Calculated properties

transition-state theory on r2SCAN+rVV10 (no better than guessing on published processes) run on clean Mo(110) vs. amorphous SiO2 with 4.1 OH/nm², initial uptake of Mo(CO)6 after the inhibitor acetylacetone (enol) (100 Pa; a full layer wherever it stays), precursor at 10 Pa (remark: this method missed its lab check on sticking probabilities; first steps on ideal surfaces, not a film's selectivity; one patch of a glass that a learned potential made; the limits are for a further step that takes 1 s or no time; the slab has a lower form; this approach missed its lab check on selectivity; uptake on Mo(110) is rough) finished: lower limit of log10 of the uptake-rate ratio Mo(110)/SiO2 at 150 °C = -15.9, lower limit of log10 of the uptake-rate ratio Mo(110)/SiO2 at 250 °C = -15.7, lower limit of log10 of the uptake-rate ratio Mo(110)/SiO2 at 350 °C = -13.8, upper limit of log10 of the uptake rate on Mo(110) over that on SiO2 at 150 °C = -7.8, upper limit of log10 of the uptake rate on Mo(110) over that on SiO2 at 250 °C = -6.9, upper limit of log10 of the uptake rate on Mo(110) over that on SiO2 at 350 °C = -6.3